Crystal; System; Theory; Remark; Relative formation energy ΔEf (stoichiometric interface as zero, O2 reservoir at 0 K, uncorrected) [eV per O removed]
a shorted capacitor of polar (Pca21) HfO2 (001) between Mo(110) electrodes; 8 cation planes thick, bcc Mo strained to fit the film, abrupt single-domain model, polarization counted from cubic fluorite, with 1 O removed for each outermost cation at its top interface, polarized away from the top interface; LDA on r2SCAN+rVV10 geometries; "not checked against measurements; an energy is sensitive to the k-mesh; includes any change in the interface's reconstruction"; 4.75
a shorted capacitor of polar (Pca21) ZrO2 (001) between W(110) electrodes; 8 cation planes thick, bcc W strained to fit the film, abrupt single-domain model, polarization counted from cubic fluorite, with 1 O removed for each outermost cation at its top interface, polarized away from the top interface; PBEsol with a finer k-mesh on r2SCAN+rVV10 geometries; "not checked against measurements; includes any change in the interface's reconstruction"; 4.21
Rh(111)/Pca2_1-Hf0.5Zr0.5O2(111)/Rh(111) junction in short circuit; 6 cation planes thick, ordered alloy, fcc Rh strained to fit the film, abrupt single-domain model, polarization counted from cubic fluorite, with 1/2 O removed for each outermost cation at its top interface, polarized toward the top interface; RPBE on r2SCAN+rVV10 geometries; "not checked against measurements; includes any change in the interface's reconstruction"; 2.64
ferroelectric o-phase (Pca21) Hf0.5Zr0.5O2 (001) layer between two grounded O-terminated IrO2 (100) contacts; 8 cation planes thick, ordered alloy, rutile IrO2 strained to fit the film, abrupt single-domain model, polarization counted from cubic fluorite, with 1 O removed for each outermost cation at its top interface, polarized toward the top interface; r2SCAN+rVV10; "not checked against measurements; some inner layers became tetragonal or distorted; an electrode reconstructed; the reference film became distorted at an interface; includes any change in the interface's reconstruction"; 3.67
a shorted capacitor of polar (Pca21) HfO2 (001) between W(110) electrodes; 8 cation planes thick, bcc W strained to fit the film, abrupt single-domain model, polarization counted from cubic fluorite, with 1 O removed for each outermost cation at its top interface, polarized toward the top interface; LDA on r2SCAN+rVV10 geometries; "not checked against measurements; includes any change in the interface's reconstruction"; 5.09